- tetragonal SnZnCu₂S₄ (I4̄2m), uniaxially strained by +2.25% along [100]: r²SCAN c-axis lattice parameter 10.77 Å, ρ 4.581 g/cm^3, avg. NN distance r_NN 2.324 Å, minimum first-shell distance around S 2.299 Å, longest center-to-vertex distance in the S coordination polyhedron 2.444 Å, average Poisson strain -0.864 % [observed: unstrained SnZnCu2S4 (kesterite, I-42m): a = 5.427, c = 10.848 Å (powder, X-ray diffraction), density 4.54 g/cm³ (powder, measured density, not X-ray, direct density measurement)]
- tetragonal BeSe (P4/nmm), uniaxially strained by -0.5% along [100]: HSE06+D3 c-axis lattice parameter 5.763 Å, ρ 3.928 g/cm^3, avg. NN distance r_NN 2.238 Å, minimum first-shell distance around Be 2.238 Å, longest center-to-vertex distance in the Be coordination polyhedron 2.243 Å, average Poisson strain 0.086 % [observed: unstrained BeSe (sphalerite, F-43m): density 4.315 g/cm³]
- Li2O (P42/mnm), -1.5% uniaxial strain along [100]: PBEsol c-axis lattice parameter 3.062 Å, ρ 1.768 g/cm^3, avg. NN distance r_NN 1.888 Å, minimum first-shell distance around O 1.888 Å, longest center-to-vertex distance in the O coordination polyhedron 1.909 Å, average Poisson strain 0.683 % [observed: unstrained Li2O (Fm-3m): density 2.013 g/cm³ (given as specific gravity)]
- tetragonal CdCN₂ (I4̄2d), +1.5% isotropic strain within the (100) plane: HSE06 c-axis lattice parameter 5.690 Å, ρ 3.703 g/cm^3, avg. NN distance r_NN 1.469 Å, minimum first-shell distance around N 1.222 Å, longest center-to-vertex distance in the N coordination polyhedron 1.222 Å, lattice strain perpendicular to the (100) planes -2.866 %
- rhombohedral HfCdO₃ (R3̄), +0.8% isotropic strain within the (101̄0) plane: HSE06 c-axis lattice parameter 15.11 Å, ρ 8.461 g/cm^3, avg. NN distance r_NN 2.086 Å, minimum first-shell distance around Hf 2.042 Å, longest center-to-vertex distance in the Hf coordination polyhedron 2.153 Å, lattice strain perpendicular to the (101̄0) planes -0.711 %
- hexagonal HgSrSi (P6₃/mmc), uniaxially strained by +0.8% along [0001]: r²SCAN c-axis lattice parameter 9.067 Å, ρ 6.653 g/cm^3, avg. NN distance r_NN 2.873 Å
- AuAs (Imma): PBEsol (remark: doubtful) c-axis lattice parameter 4.235 Å
- hexagonal InLaO₃ (P6₃/mmc), uniaxially strained by -1% along [112̄0]: r²SCAN c-axis lattice parameter 12.37 Å, ρ 6.401 g/cm^3, avg. NN distance r_NN 2.171 Å, minimum first-shell distance around La 2.427 Å, longest center-to-vertex distance in the La coordination polyhedron 2.436 Å, average Poisson strain 0.350 %